First-principles data

NbAu4 [I4/m] (ε_[001] = -1.6%, uniaxial) was studied in TM, where its average volume per atom equals 17.0 Å³/atom. Cd2OS [P3m1] (at 1 GPa) was studied in DFT (r2SCAN), where its average volume per atom equals 20.2 Å³/atom. CoIr3Sb4Te4 [R3] was studied in DFT-PBEsol, where its lowest zone-centre optic mode frequency (negative when imaginary) equals 88.52 cm⁻¹. Ti3InN [Cmmm] was studied in DFT-PBEsol, where its ρ(300 K) equals 71.8 μΩ-cm. Within DFT (r2SCAN), Ag2TlBiCl6 [R3] ((0001) biaxial strain, ε = +1%) is found to have a lattice strain Δd/d_0 of the (0001) planes of -1.498 %. Within PBEsol+DMFT, Ti2Ag [I4/mmm] is found to have a largest local d moment surviving at long times in the paramagnet of 0.113 μ_B, an instantaneous d-shell moment (maximum over sites) of 1.679 μ_B and a quasiparticle mass renormalization of 1.174. Within DFT (r2SCAN), PbCd2SeTe2 [Cm] (ε_[010] = -0.75%, uniaxial) is found to have a maximum first-shell bond length around tellurium of 3.102 Å and a ⟨ε_⊥⟩ of 0.250 %. Ba3ZnN2O [P4/mmm] was studied in PBE0, where its computed band gap equals 1.97 eV.